We ran PET-OMat-S (machine-learned potential) on monoclinic Mn4Pd2AlBi (Cm) (remark: not the ground state; without LO-TO splitting) and found that its ω_max(Γ) is 260 1/cm. We ran MACE-MPA-0+D3(BJ) (machine-learned potential) on tetragonal ordered Ba0.5Ca0.5HfO3 (P4/mmm) and found that its volume is 14.1 Å^3/atom. Experimentally, AlP (F-43m) has a band gap of 2.45 eV (300 K). When zinc-blende aluminium phosphide (F-43m) is calculated with PBE, the calculated Eg is 1.67 eV. In experiments on RuSbS (P21/c), the density is 7.76 g/cm³ (arsenopyrite type, 298 K, X-ray density). When arsenopyrite-type RuSbS is calculated with PBEsol, the density ρ is 7.815 g cm⁻³, the average nearest-neighbor distance is 2.402 angstrom, the unit-cell edge length a is 6.177 angstrom, the unit-cell edge length b is 6.108 angstrom, the unit-cell edge length c is 6.185 angstrom and the β (conventional cell) is 111.8 °. We ran AM05 on orthorhombic TaTi2Al6 (C222) (at 20 GPa) (remark: doubtful: the average over energy may be far from the value at the Fermi level itself, and can even change the other way) and found that its electronic DOS in a window of about ±0.2 eV centered on the Fermi energy is 1.024 states/eV per atom. We ran GFN1-xTB (tight binding) on trigonal ZrSSe (P3m1) (remark: doubtful: it relaxed to a cell whose proportions differ from the given one's by over 8%) and found that its volume is 23.0 Å^3/atom. When orthorhombic sodium fluoborate (+1% biaxial strain in the (100) plane, other dimensions held) is calculated with HSE06@PBE, the calculated smallest direct gap is 10.45 eV. When SrCo2O3 (Cmmm) is calculated with CHGNet 0.3.0 (machine-learned potential) (remark: doubtful: it relaxed to a cell whose proportions differ from the given one's by over 8%), the min. optical phonon freq. at Γ (imag. as negative) is 76.74 1/cm. When monoclinic InNbP2I2 (P2/m) is calculated with LDA, the electronic DOS in a window of about ±0.2 eV centered on the Fermi energy is 0.557 states/eV per atom. When Hf2RuNiSi2 (R-3m) (at 3 GPa) is calculated with LDA, the change in cell volume is -1.820 %. We ran PBE on rhombohedral BiRuO3 (R3c) (+1.5% biaxial strain in the (0001) plane, other dimensions held) and found that its average nearest-neighbor distance is 2.154 angstrom, its minimum distance from O to its nearest neighbors is 2.087 angstrom and its longest O bond length in the first coordination shell is 2.101 angstrom. We ran PBEsol on cubic MnRh (Pm-3m) and found that its net magnetic moment μ is 2.01 μB/atom.